Simulation summary

Task: estimate the r²SCAN+rVV10 result for the reaction Mo(C6H6)2 → Mo(C6H6)* + C6H6 on amorphous TiO2 with 4.1 OH per 100 Å² of surface (A = 1.46 nm² per cell) (remark: one patch of a glass that a learned potential made).
Answer: length of the new Mo-O bond in the product 2.11 angstrom

Task: estimate the r²SCAN+rVV10 result for the reaction Mo(CO)6 → Mo(CO)5* + CO on Si0.5Ge0.5(100) surface with each dimer's Si bearing OH and its Ge bearing H, on alternate sides of the dimer row (A = 1.22 nm² per cell) (remark: one random arrangement of the alloy).
Answer: length of the new Mo-O bond in the product 2.29 angstrom